Computed values

BaMg4Pd2 in P42/mnm; r2SCAN; ħω_p (intraband, unscreened) 4.43 eV; lowest bare plasma energy over all polarisations 4.03 eV; first (lowest) plasmon energy 8.52 eV; −ε1/ε2 at 633 nm 0.72; fraction of incident sunlight absorbed by an opaque specimen 33 %; luminous transmittance T_lum for a 10 nm thin film 35 %
YSc2Ir9 in R-3m; r2SCAN; partial DOS of Y 4d states at EF per eV and Y atom 0.48; partial DOS of Sc 3d states at EF per eV and Sc atom 0.43; partial DOS of Ir 5d states at EF per eV and Ir atom 1.15
cubic Ba2MnTaS6 in Fm-3m, #225; r2SCAN; mean energy of the filled sulfur 3p states measured from the Fermi level -2.53 eV
YSc2Cu4Ge2Si2 in Immm; r2SCAN; partial DOS of Y 4d states at EF per eV and Y atom 0.32; partial DOS of Sc 3d states at EF per eV and Sc atom 0.33; partial DOS of Cu 3d states at EF per eV and Cu atom 0.074; partial DOS of Ge 4s states at EF per eV and Ge atom 0.004; partial DOS of Ge 4p states at EF per eV and Ge atom 0.072; partial DOS of Si 3p states at EF per eV and Si atom 0.22